Formula & Symmetry & Case & Method & Calculated E$_{gap}$ [eV] \\
\hline
Cs$_{2}$Zn$_{3}$N$_{2}$Te & P6/mmm & - & GGA-PBE & 0.42 \\
Pb$_{2}$Bi & P6/mmm & - & r²SCAN & 0.00 \\
Li$_{2}$RhGaO$_{4}$ & P$\bar{3}$m1 & on the lattice of Li2RhScO4 & GGA-PBEsol & 0.22 \\
SnGeO2 & Pmn21 & - & HSEsol & 2.01 \\